| Crystal | Symmetry | Functional | Result |
|---|---|---|---|
| In2Ti4N3 | P-3m1, no. 164 | DFT-r2SCAN | heat of formation -1.36 eV atom⁻¹ |
| Co2(SeO3)F2(011) | Pnma, no. 62 | r2SCAN+U | E_surf 0.47 J/m2 |
| Al2(TeO3)3 | P63/m, no. 176 | DFT-r2SCAN | volume per atom 18.3 Å^3/atom |
| CoIr3 | Pm-3m, no. 221 | DFT-r2SCAN | calculated energy band gap 0.00 eV |
| YAsS | Pnma, no. 62 | DFT-r2SCAN | bulk modulus K 88 GPa |
| LaC7 | C2/m | r2SCAN+D4 | volume per atom 11.1 Å^3/atom |
| CaPbS2(110) | P4/mmm, no. 123 | r2SCAN+rVV10 | E_surf 0.47 J/m2 |
| Cu3PS4 | P-43m, no. 215 | DFT-HSE06 | calculated E_g (direct) 1.32 eV |
| Be31InPTe31 | P1, no. 1 | DFT-HSE06 | calculated energy band gap 2.60 eV |
| CoNiAlSi | F-43m, no. 216 | DFT-r2SCAN | heat of formation -0.47 eV atom⁻¹ |
| Pt3AsSe5 | P31m, no. 157 | DFT-r2SCAN | volume per atom 20.6 Å^3/atom |
| HfGe(410) | P21/m, no. 11 | the study of adsorption in HSE06+D4 (starting from r2SCAN's structures) | H adsorption energy (HSE06+D4) -0.38 eV; N adsorption energy (HSE06+D4) -0.90 eV; HSE06-D4 adsorption energy of H relative to that of N 0.52 eV |
| Na4Mn11O24 | C2/m, no. 12 | r2SCAN+U | mass per unit volume 3.74 g/cc; energy relative to competing phases 25 meV per atom |
| CuMg30BSe32 | P-43m, no. 215 | HSEsol | magnetic moment per atom 0.00 μ_B/atom |
| AlRhBr2Cl4 | P-1, no. 2 | r2SCAN+rVV10 | mass per unit volume 3.48 g/cc; energy relative to competing phases 57 meV per atom; cohesive energy per atom 3.44 eV atom⁻¹ |
| Ag2In2Te3S(20-1) | C2, no. 5 | r2SCAN+rVV10 | E_surf 0.44 J/m2 |